DFT results

At the DFT-r2SCAN level, ZnWN2 [P63/mmc] shows a G of 126 GPa and a modulus of elasticity in tension of 330 GPa.
According to DFT-r2SCAN, Cs2AgTaTe4 [Fddd] has a G of 6 GPa and a modulus of elasticity in tension of 15 GPa.
At the r²SCAN+rVV10 level, As2Se2S [C2/m] shows a G of 20 GPa and a modulus of elasticity in tension of 47 GPa.
At the DFT-r2SCAN level, Y4Si3H4Br4F10 [P-1] shows a G of 9 GPa and a modulus of elasticity in tension of 23 GPa.
At the DFT-r2SCAN level, cubic antiperovskite K3OI shows a G of 15 GPa and a modulus of elasticity in tension of 36 GPa.
According to DFT-r2SCAN, MgTa2Se4 [Pnnm] has a G of 51 GPa and a modulus of elasticity in tension of 127 GPa.
According to r²SCAN+rVV10, ordered CdTe0.75S0.25 [Pmm2] has a G of 14 GPa and a modulus of elasticity in tension of 38 GPa.
According to r²SCAN+U, Ti3Ta2V4WO20 [Cmmm] has a G of 106 GPa and a modulus of elasticity in tension of 275 GPa.
According to DFT-r2SCAN, Ta10Ga5GeC2 [P1] has a G of 84 GPa and a modulus of elasticity in tension of 220 GPa.
At the r²SCAN+rVV10 level, CsRhTe2 [P63/mmc] shows a G of 25 GPa and a modulus of elasticity in tension of 63 GPa.
According to r²SCAN+rVV10, ordered CdSe0.2S0.8 [R3m] has a G of 16 GPa and a modulus of elasticity in tension of 43 GPa.
According to r²SCAN+U, Ti6O11 [P1] has a G of 91 GPa and a modulus of elasticity in tension of 236 GPa.
According to DFT-r2SCAN, Ti4NbCN4 [R3m] has a G of 193 GPa and a modulus of elasticity in tension of 475 GPa.
According to DFT-r2SCAN, K2H [P-3m1] has a G of 3 GPa and a modulus of elasticity in tension of 8 GPa.
At the DFT-r2SCAN level, CaCd2P2 [P-3m1] shows a G of 38 GPa and a modulus of elasticity in tension of 95 GPa.
According to r²SCAN+U, CuMg5O6 [Pmma] has a G of 119 GPa and a modulus of elasticity in tension of 288 GPa.
According to r²SCAN+rVV10, Th2SnN2 [I4/mmm] has a G of 34 GPa and a modulus of elasticity in tension of 86 GPa.
At the DFT-r2SCAN level, Cu4Te5Se [Pmmn] shows a G of 14 GPa and a modulus of elasticity in tension of 38 GPa.
At the r²SCAN+D4 level, Al4O3(AsO4)2 [R32] shows a G of 70 GPa and a modulus of elasticity in tension of 173 GPa.
At the DFT-PBEsol level, ScNb2MoC3H [R3m] shows a G of 135 GPa and a modulus of elasticity in tension of 342 GPa.
According to DFT-r2SCAN, ScMnCo4Al2 [I41/amd] has a G of 101 GPa and a modulus of elasticity in tension of 248 GPa.
According to DFT-PBEsol, AgCu4CdSn2Te4Se4 [P-42m] has a G of 17 GPa and a modulus of elasticity in tension of 48 GPa.
At the r²SCAN+rVV10 level, In2GaAlSiTe4 [P1] shows a G of 21 GPa and a modulus of elasticity in tension of 52 GPa.
At the r²SCAN+U level, CrRhF6 [R-3] shows a G of 42 GPa and a modulus of elasticity in tension of 101 GPa.
According to r²SCAN+U+rVV10, VBrF2 [C2/m] has a G of 20 GPa and a modulus of elasticity in tension of 50 GPa.
According to r²SCAN+rVV10, Cs2NiTe2 [C2] has a G of 5 GPa and a modulus of elasticity in tension of 13 GPa.
At the DFT-r2SCAN level, wurtzite SiC shows a G of 201 GPa and a modulus of elasticity in tension of 466 GPa. In the lab, SiC (phase not stated) shows a shear modulus of 168 GPa (298 K) and a Young's modulus of 400 GPa (fiber).
At the DFT-r2SCAN level, PbW4O12 [Im-3m] shows a G of 129 GPa and a modulus of elasticity in tension of 329 GPa.
At the r²SCAN+rVV10 level, KNa3InGa3BiSb15 [Pm] shows a G of 15 GPa and a modulus of elasticity in tension of 38 GPa.
According to DFT-r2SCAN, ScTiAl6 [Fm-3m] has a G of 78 GPa and a modulus of elasticity in tension of 188 GPa.
According to r²SCAN+rVV10, K2LiCoH6 [P-3m1] has a G of 14 GPa and a modulus of elasticity in tension of 35 GPa.
At the DFT-r2SCAN level, AgCuO2 [P21/c] shows a G of 32 GPa and a modulus of elasticity in tension of 88 GPa.